compound	space group	method	remark	energy of mixing from Si and C in the Ia-3 structure [meV/atom]
Si7C	No. 146	PET-OMat-S (machine-learned potential)	-	46.38
SiC3	No. 9	DFT-r2SCAN	doubtful	57.40